DFT results

[r²SCAN+rVV10 on r²SCAN geometries] Mo (molybdenum) (Im-3m, #229), cleavage fracture on a (100) plane decorated with Ge_Mo substitutional defects, germanium sheet concentration 2.52/nm², equivalent to 1 in every 4 primitive planar cells, neutral supercell, split at an interlayer distance of 1.58 Å (remark: not checked against measurements; r2SCAN probably overstates the clean faces' magnetism): change in unrelaxed cleavage energy per Ge atom with respect to the pristine crystal = -2.26 eV, critical stress σ_c for rigid cleavage, estimated at the r²SCAN peak-stress opening = 40.8 GPa, relative change in cohesive strength vs. the pure crystal (estimated at the r2SCAN peak-stress separation) = -8.6 %